1. ZnAl2Te4 (space group P-42m): PBEsol V/N 29.6 A^3/atom